First-principles data

r2SCAN meta-GGA run on rutile (titania), complex formed by a hydrogen interstitial and a vacancy on the oxygen sublattice, q = +1 (remark: such values missed their lab check, which had only other elements; the H fills the vacancy) finished: initial-state contribution to the Ti 2p XPS binding-energy shift from the pristine crystal, averaged over 3 atoms 2.1 Å from the defect centre = -0.17 eV